According to r2SCAN+rVV10, the antipolar Pbca phase of Hf$_{0.5}$Zr$_{0.5}$O$_{2}$ with Cr substituted on 12.5% of the cation sites and 3.12% of the O sites vacant for charge compensation (stress-free, one quasi-random Hf14Zr14Cr4O62 cell) has an effective coordination number of Cr of 5.7, a mean bond length of Cr of 2.028 Å, an effective coordination number of Hf of 6.6, a mean bond length of Hf of 2.119 Å, an effective coordination number of Zr of 6.7 and a mean bond length of Zr of 2.141 Å.